{"compound": "Sr3Ca4Mg", "space_group": "P4/mmm, tetragonal", "method": "r²SCAN", "Re(ε) at 633 nm": -9.3, "Im(ε) at 633 nm": 4.6}
{"compound": "Sc5Ni2Ir", "space_group": "I4/mcm", "method": "r²SCAN", "Re(ε) at 633 nm": 1.0, "Im(ε) at 633 nm": 17}